tetragonal Ta₄NiP (tantalum nickel phosphide) in I422 was studied in DFT-r2SCAN, where its volume equals 15 Å³ per atom.